## V2O4·H2O (Fmm2)
r²SCAN results
net magnetic moment: 0.00 μB/atom

## CrRe3B2 (Pmc2_1)
r²SCAN results
net magnetic moment: 0.00 μB/atom

## Ac3NS3 (R3c)
r²SCAN results
net magnetic moment: 0.00 μB/atom

## ScTiAs (I4/mmm)
PBE results
net magnetic moment: 0.00 μB/atom

## Mn(OH)2 (P2_12_12_1)
PBE results
net magnetic moment: 0.00 μB/atom

## FeSbO4 (Cmmm)
r²SCAN+U results
net magnetic moment: 0.00 μB/atom

## α-SbO2
r²SCAN results
net magnetic moment: 0.00 μB/atom

## Li3TaS4 (I-42m)
r²SCANh results
net magnetic moment: 0.00 μB/atom

## AgVF6 (R-3)
r²SCAN+U results
net magnetic moment: 0.00 μB/atom

## CuSnF6 (P-1)
r²SCAN results
remark: the magnetic order is undecided
net magnetic moment: 0.12 μB/atom

## Cs3GaICl5 (F-43m)
PBE results
net magnetic moment: 0.00 μB/atom

## MgAl2Te2Br2 (P3m1)
r²SCAN+rVV10 results
net magnetic moment: 0.00 μB/atom

## KLaP2S6 (P2_1)
r²SCAN results
net magnetic moment: 0.00 μB/atom

## Sr3Ca2N10 (C2/m)
PBE results
net magnetic moment: 0.00 μB/atom

## LiLuOF2 (P2_1/c)
r²SCAN results
net magnetic moment: 0.00 μB/atom

## As2O3 (R3m)
r²SCAN+D4 results
net magnetic moment: 0.00 μB/atom